| Crystal | Method | Remark | Result |
|---|---|---|---|
| hexagonal Ti<sub>2</sub>AlC(0001)/tetragonal FeGa<sub>3</sub>(111) interface | r2SCAN+rVV10 with HSE06 band edges | this method failed a lab check: a barrier's change between two metals on one substrate | electron injection barrier 0.26 eV; hole injection barrier 0.66 eV |
| cubic LaRu<sub>2</sub>(110) grown on rhombohedral BiFeO<sub>3</sub>(11-20) | r2SCAN+rVV10 | - | shortest nearest-neighbour distance across the interface 2.01 angstrom; interface dipole (ID) -1.21 eV |
| F-43m ZnTe(100) on F-43m InP(100), fit 2 | r2SCAN+rVV10 with HSE06 band edges | - | barrier height for holes going from ZnTe to InP 0.60 eV |
| Sc(0001)/orthorhombic perovskite-structured LaScO<sub>3</sub>(100) | r2SCAN+rVV10 | - | separation between the metal and substrate slabs 1.33 angstrom |
| hexagonal NdGa<sub>2</sub>(10-12)/spinel ZnRh<sub>2</sub>O<sub>4</sub>(100) interface | r2SCAN+rVV10 with HSE06 band edges | this method failed a lab check: a barrier's change between two metals on one substrate; 4f levels left out | electron injection barrier 1.41 eV; hole injection barrier 1.53 eV |
| P41212 SiO2(101) on R-3m Sr3V2O8(0001) | r2SCAN+rVV10 with HSE06 band edges | - | barrier height for holes going from SiO<sub>2</sub> to Sr<sub>3</sub>V<sub>2</sub>O<sub>8</sub> -0.60 eV; barrier height for electrons going from Sr<sub>3</sub>V<sub>2</sub>O<sub>8</sub> to SiO<sub>2</sub> 1.73 eV |
| Mo0.5W0.5S2 on PtTeSe | HSE06 with r2SCAN's spin-orbit shift | - | calculated band gap E<sub>g</sub> of PtTeSe 1.131 eV; calculated band gap E<sub>g</sub> of Mo<sub>0.5</sub>W<sub>0.5</sub>S<sub>2</sub> 2.051 eV |
| Cu(111)/rock salt-structured LiCl(001) | r2SCAN+rVV10 with HSE06 band edges | - | electron injection barrier 4.03 eV |